copper vanadium oxide CuV₃O₈ (Cm) by r²SCAN (remark: has imaginary modes; without LO-TO splitting) -> highest optical phonon frequency at Γ 990 cm^-1